Computed values

Within r2SCAN, tetragonal Ir3Ti2Ca (P4/mmm) is found to have an average net Bader charge per Ca atom of 1.30 e, an average net Bader charge per Ti atom of 1.60 e and an average net Bader charge per Ir atom of -1.50 e. tetragonal PtPdMgSc (P4mm) was studied in r2SCAN, where its unscreened Drude plasma energy equals 6.14 eV, its position of the lowest plasmon resonance equals 9.53 eV, its localised surface plasmon Q factor (−ε_1/ε_2) for 633 nm light equals 0.55, its solar absorptance at zero transmittance equals 35 %, its visible light transmittance of a 10 nm film equals 36 % and its width of the energy range where the principal components of Re ε differ in sign equals 0.00 eV. Within r2SCAN, monoclinic Zn5Ni6Ti (P2/m) is found to have a DOS at the Fermi level of 0.37 per eV per atom. monoclinic GaAu2Mg8 (C2/m) was studied in r2SCAN, where its unscreened plasma frequency equals 5.74 eV, its root mean square (RMS) electron velocity on the Fermi surface equals 9.00 ×10⁵ m/s, its product of resistivity and mean free path equals 14.0 ×10⁻¹⁶ Ω m², its minimum plasma frequency equals 5.45 eV, its largest principal value of ω_p equals 6.16 eV and its ρλ product along the best axis equals 12.2 ×10⁻¹⁶ Ω m². Ca5PoSe4 (I4/m) was studied in HSE06, where its calculated bandgap equals 2.68 eV. HoICl2 (C2/m) was studied in r2SCAN+rVV10, where its m_e* equals 0.91 m0. Within r2SCAN+rVV10, monoclinic C10H10Cl2CoN2O2 (C2/c) is found to have an average volume per atom of 10.8 Å³/atom. Within r2SCAN, hexagonal GaCuZr (P63/mmc) is found to have an ε_2 at 0.5 eV excluding the intraband (Drude) term of 43, an ε_2 at 0.75 eV excluding the intraband (Drude) term of 30, an ε_2 at 1 eV excluding the intraband (Drude) term of 26, an ε_2 at 1.25 eV excluding the intraband (Drude) term of 22, an ε_2 at 1.5 eV excluding the intraband (Drude) term of 22 and an ε_2 at 2 eV excluding the intraband (Drude) term of 24. orthorhombic lanthanum borate (Cmcm) was studied in HSE06, where its calculated minimum direct band gap equals 6.49 eV and its bandgap calculated with spin–orbit coupling (SOC) equals 6.45 eV. Within r2SCAN, Sc6GeAs2Te3 (C2/m) is found to have an unsigned quadrupole coupling constant (QCC) of As of 1.81 MHz and a highest-frequency As NQR line of 0.910 MHz. Within r2SCAN shifted to the HSE06 gap, orthorhombic SnCaSr (Pnma) is found to have a RI at 589 nm (along a) of 4.20, a refractive index at 589 nm for light polarized along b of 3.38 and a n_c(589 nm) of 4.26. tetragonal PdCoLaSb2 (P4/nmm) was studied in r2SCAN, where its incompressibility equals 109 GPa. Within r2SCAN, hexagonal PbPdEr (P-62m) is found to have a number of 6p electrons per lead atom in filled states of 2.8 and a DOS-weighted average of E − E_F over occupied Pb 6p states of -2.90 eV. Within r2SCAN, tetragonal V2FeO6 (P42nm) is found to have an average iron spin moment with its induced spin polarisation included of 4.73 Bohr magnetons. Within r2SCAN+rVV10, trigonal Bi2SbSe3 (P-3m1) is found to have an ε_2 at 3 eV excluding the intraband (Drude) term of 33 and an ε_2 at 5 eV excluding the intraband (Drude) term of 4.4. trigonal TcLiKF6 (P-31c) was studied in HSE06, where its calculated minimum direct band gap equals 5.86 eV. tetragonal Cu6PtRh (P4/mmm) was studied in r2SCAN, where its shear modulus equals 52.0 GPa, its E equals 143 GPa, its Poisson's ratio equals 0.37, its calculated density equals 11.4 g/cm3, its bulk modulus (K) equals 189 GPa and its universal elastic anisotropy (A_U) equals 2.6. monoclinic Pd3NiTi2ZrAs4 (Pm) was studied in r2SCAN, where its Zr 4d PDOS at E_F (states/eV/Zr atom) equals 0.27, its Ti 3d PDOS at E_F (states/eV/Ti atom) equals 0.44, its Ni 3d PDOS at E_F (states/eV/Ni atom) equals 0.15, its Pd 4d PDOS at E_F (states/eV/Pd atom) equals 0.077, its As 4s PDOS at E_F (states/eV/As atom) equals 0.004 and its As 4p PDOS at E_F (states/eV/As atom) equals 0.061. orthorhombic PtEr3 (Pnma) was studied in r2SCAN, where its unscreened plasma frequency equals 1.96 eV, its root mean square (RMS) electron velocity on the Fermi surface equals 2.07 ×10⁵ m/s, its product of resistivity and mean free path equals 28.9 ×10⁻¹⁶ Ω m², its minimum plasma frequency equals 1.90 eV, its largest principal value of ω_p equals 2.04 eV and its ρλ product along the best axis equals 25.2 ×10⁻¹⁶ Ω m². Within r2SCAN, tetragonal TaTi2Sb (P4/mmm) is found to have a shear modulus of 79.5 GPa, an E of 201 GPa, a Poisson's ratio of 0.27, a calculated density of 9.19 g/cm3, a bulk modulus (K) of 144 GPa and a universal elastic anisotropy (A_U) of 0.24. Within r2SCAN+rVV10, triclinic C12H11ClO4S (P-1) is found to have a hull distance of 266 meV per atom, a cohesion energy of 4.88 eV atom⁻¹ and a calculated density of 1.60 g/cm3. Within HSE06, monoclinic Mg2Cs2Te2Se (C2/m) is found to have a calculated bandgap of 3.26 eV. monoclinic PuAg2Rb2Te4 (C2/m) was studied in r2SCAN+rVV10, where its number of 4p electrons per rubidium atom in filled states equals 6.0, its Rb 4p-band center vs. VBM (occupied states) equals -11.37 eV, its number of 4d electrons per silver atom in filled states equals 9.9, its Ag 4d-band center vs. VBM (occupied states) equals -4.02 eV, its number of 6d electrons per plutonium atom in filled states equals 2.4 and its number of 5f electrons per plutonium atom in filled states equals 5.2. Mg6PtAg5 (Cmmm) was studied in r2SCAN, where its single-crystal elastic constant C44 equals 56.9 GPa, its single-crystal elastic constant C55 equals 56.3 GPa and its single-crystal elastic constant C66 equals 13.7 GPa. tetragonal Ni2EuGeSi (I4mm) was studied in r2SCAN, where its heat of formation equals -0.64 eV atom⁻¹. tetragonal GaAuTe2 (I-42d) was studied in r2SCAN+rVV10, where its heat of formation equals -0.22 eV atom⁻¹. triclinic PrB2O4Cl (P-1) was studied in HSE06 (remark: 4f levels left out), where its calculated minimum direct band gap equals 6.60 eV. Within r2SCAN+rVV10, CsNaTlSb (R3m) is found to have an electron effective mass m_n* (density of states) of 1.4 m0, a conduction band effective density of states N_c at room temperature of 4.2e+19 cm^-3, an energy separation to the next conduction band of 0.70 eV, a valence-band hole effective mass of 0.71 m0, a valence band DOS mass of 2.3 m0 and a hole effective density of states (Nv) at room temperature of 8.5e+19 cm^-3. Within r2SCAN, monoclinic Bi2Au2Ag3 (C2/m) is found to have an Ag 4d PDOS at E_F (states/eV/Ag atom) of 0.041, an Au 5d PDOS at E_F (states/eV/Au atom) of 0.075, a Bi 6s PDOS at E_F (states/eV/Bi atom) of 0.023 and a Bi 6p PDOS at E_F (states/eV/Bi atom) of 0.56. Within r2SCAN, Ta4NbW3 (Pmmm) is found to have an incompressibility of 238 GPa. tetragonal Al3Au4MgLa2 (P-4m2) was studied in r2SCAN, where its heat of formation equals -0.78 eV atom⁻¹. Within r2SCAN, monoclinic VCrMnSe4 (Cm) (remark: metallic, and in good metals electrons carry most of the heat) is found to have a Pugh ratio (K/G) of 1.99, a longitudinal wave velocity of 4.60 km s⁻¹, a v_t of 2.52 km s⁻¹, an average sound velocity of 2.81 km s⁻¹, a Debye temperature of 307 K and a κ_L,min of 0.72 W/mK.